compound; symmetry; case; method; result
Sn2Cd3SeTe4; #8; -; HSE06; calculated smallest direct gap 1.550 eV
Cu-Sn compound Cu6Sn; #166; +1.5% (10-10) biaxial strain; LDA; density of states within about 0.2 eV of the Fermi level 0.290 states/eV per atom